r²SCAN on r²SCAN+rVV10 geometries gives an unsupported 6-cation-layer (100) slab cleaved from ferroelectric o-ZrO₂ (Pca21) (clean 1×2 slab, polar direction c, 1 V_O and 1 substitutional Sr on Zr sites per 51 Å² cell, dopants in cation layer 2 (surface = 1)) (remark: the same calculation in r2SCAN+rVV10 missed its lab check; includes a move of the O vacancy to the surface; the doped film is only metastable with the dopants in the middle) a segregation energy from the film's middle (negative if favorable) of -0.584 eV per Sr.